First-principles data

Crystal, Symmetry, Case, Method, Remark, Result
"Ge(100)-(2×1):H,OH with one of each on every dimer and all OH along the same edge of the row", -, "surface O atom (bonded to H and Ge, and to Hf of the adsorbate; 0.1 Å above the adsorbate-free surface's top heavy atom) beside the adsorbed product of the step O-H* + HfCl4 → O-HfCl3* + HCl, coverage 0.78 per nm²", r²SCAN on r²SCAN+rVV10 geometries, the product may have lower forms, ground-state QTAIM charge of O -1.30 e; q_Bader(O) with the core hole (hole charge included) -0.86 e
monoclinic As2Se3, "P2_1/c, no. 14", interstitial F atom, G0W0 from r²SCAN + r²SCAN+rVV10 relaxation energies, a lower state may be missing; not converged with the cell's size; not checked against measurements, charge-state transition level (−1/+1) referenced to the VBM 0.71 eV
"amorphous multicomponent oxide with In, Ga and Zn cations in a mole ratio of 2:1:1", -, "O atom (neighbours Ga at 1.87 Å (which has 5 O), In at 2.09 Å (4 O), In at 2.19 Å (5 O); 1.52 Å from the defect) at an O vacancy (charge +2; the missing O was bonded to 2 In, 1 Ga and 1 Zn; nearest metals In at 2.1 Å, Zn at 2.4 Å, Ga at 2.4 Å, In at 2.7 Å and In at 3.5 Å)", r²SCAN with a full core hole, such values missed their lab check; a learned potential made the glass; the structure isn't a minimum in HSE06, O K-edge XAS onset shift vs. the same atom in the defect-free structure -0.10 eV; centre-of-gravity shift of the O K-edge absorption spectrum with respect to the same atom in the defect-free cell -0.13 eV
β-MoSi2, P6222, interstitial P, r²SCAN, -, "shortest P–Si bond length, q = -1 2.10 Å"
gaseous Ni(CO)4, -, name: tetracarbonylnickel, ωB97M-V without VV10//ωB97X-D3(BJ), -, μ 0.00 D
"amorphous multicomponent oxide with In, Ga and Zn cations in a mole ratio of 1:1:2", -, "Zn atom (bonded to 4 O; 3.00 Å from the defect) at interstitial H (charge +1; as a hydroxyl; nearest metals Zn at 2.5 Å, Zn at 2.6 Å, Zn at 2.6 Å, Zn at 2.9 Å and Zn at 3.0 Å)", HSE06 on r²SCAN geometries, such values missed their lab check; a learned potential made the glass; includes a lasting rearrangement of the glass, zinc-67 quadrupolar coupling C_Q -20.4 MHz
gaseous Mo(EtCp)2H, -, name: bis(ethylcyclopentadienyl)hydridomolybdenum, PBE0-D3(BJ)//ωB97X-D3(BJ), not checked against measurements; a ground state's spin is unsure, adiabatic ionization energy 5.76 eV
TiSi, "Pnma, no. 62", Ni substituting for Ti, LAK + defect scattering theory, "not checked against measurements; only the initial slope, as a whole at.% may add far less", orientationally averaged specific residual resistivity (dilute limit) 164 μΩ cm per at.%